| Compound | Symmetry | Case | Method | Remark | Result |
|---|---|---|---|---|---|
| wurtzite magnesium sulfide | P6_3mc | (11-20) facet, 14.1 Å film | PBEsol | - | electron affinity 3.15 eV |
| CsPdCl3 | Ibam | (110) facet, 8.3 Å film | HSE06 | - | electron affinity 3.73 eV |
| ZrTaCo2Ni2 | Imm2 | - | r²SCAN | - | energy of formation -0.18 eV per atom |
| BaSn2Te3 | Pmc21 | (110) surface, 8.2 Å film | HSE06 | - | mean distance to the nearest neighbour 2.986 Å; distance between the film's outermost nuclei 8.271 Å; shortest distance between two atoms 2.833 Å |
| VPd6Cu5 | Cmmm | - | PET-OMat-S (machine-learned potential) | - | lowest optical phonon at the zone centre (negative if imaginary) 89.33 cm⁻¹ |
| ScRhPtIn | I-4m2 | (100) surface, 12.8 Å film | PBEsol | - | density of states within about 0.2 eV of the Fermi level 0.436 states/eV per atom |
| BaAuSn | P63/mmc | (11-20) surface, 9.4 Å film | r²SCAN | - | surface energy 0.68 J/m² |
| silver tetracyanoborate | P-43m | - | HSE06 | - | calculated widest gap near the Fermi level 5.828 eV; calculated gap between filled and empty levels 5.828 eV |
| SrAg2SnS3Se | P1 | vanadium atom occupying a tin lattice site, 1 in 4 | HSE06 | - | calculated gap between filled and empty levels 0.778 eV; net spin moment of the cell 1 μB; largest spin moment on one atom 1.022 μB |
| ordered Ga0.5Al1.5NP | P3m1 | (11-20) facet, 8.7 Å film | HISS | - | calculated band gap 2.33 eV |
| TaNb2Ge6 | C222 | tin atom occupying a tantalum lattice site (Sn_Ta), 1 in 4 | r²SCAN | - | density of states within about 0.4 eV of the Fermi level 0.357 states/eV per atom |
| Cu2ZnCl4 | I-42m | (101) facet, 4.7 Å film | HSE06 | - | mean distance to the nearest neighbour 2.228 Å; distance between the film's outermost nuclei 3.614 Å; shortest distance between two atoms 2.218 Å |
| Ba2GaSe | Cmcm | (001) facet, 9.1 Å film | PBEsol | - | density of states within about 0.2 eV of the Fermi level 0.528 states/eV per atom |
| TiPd4Al3 | R-3m | (11-20) facet, 8.7 Å film | r²SCAN | - | work function 4.59 eV |
| U2W | I4/mmm | - | r²SCAN | - | volume 18.9 Å³ per atom |
| Mg4Ta3MnN8 | R-3m | neutral Mg vacancy (site 2 of 2), 32-atom cell, from the pure elements | PET-OMat-S (machine-learned potential) | - | defect formation energy 2.27 eV |
| Y3RuAl3Sn2 | P-62m | (10-10) facet, 6.2 Å film | PBEsol | - | surface energy 1.23 J/m² |
| CdHgOSe | Pca2_1 | - | GAM | doubtful: it includes the strain energy of another functional's geometry | energy of formation -0.35 eV per atom |
| GdNiO3 | Pnma | (100) surface, 8.2 Å film | r²SCAN | - | work function 5.81 eV |
| InPd4Sb3 | - | (010) film, about 11 Å thick (on the ordered crystal's own axes), with Bi for the outermost Sb | HSE06 | - | work function 4.69 eV |
| BaCoS2O8 | C2/m | - | r2SCANh | - | calculated widest gap near the Fermi level 3.647 eV; calculated gap between filled and empty levels 3.647 eV; largest spin moment on one atom 2.701 μB |
| Mn2Fe5Al | I4/mmm | (100) facet, 9.7 Å film | PBEsol | - | surface energy 2.93 J/m² |
| ordered Hf0.25Zr0.25Ti0.5CuSi2 | I4mm | - | PBEsol | - | volume 14.2 Å³ per atom |
| Sr3NBi | Pm-3m | - | SCAN | - | volume 28.5 Å³ per atom |